Simulation summary

Ca2Ni3As (R-3m), +1.2% shear strain between [0001] and [11-20]
functional: GGA-PBEsol
computed band gap: 0.00 eV